Simulation summary

adsorbate-free Cu(111), surface Cu atom (bonded to 9 Cu, and to Al of the adsorbate; level with the adsorbate-free surface's top heavy atom; one of 3 alike) beside intact adsorbed AlCl, coverage 1.14 × 10¹⁴ cm⁻² by RPBE ΔSCF on r2SCAN+rVV10 geometries (remark: its lab check passed, but had no case like this) => Cu 2p3/2 BE (vs. E_F, one-point calibration to experiment) 933.01 eV, Cu 2p3/2 BE shift from the substrate signal 0.20 eV